DFT results

* gaseous OsBr⁻, quintet, anion of: osmium monobromide: ωB97X-D3(BJ) Os-Br distance 2.515 Å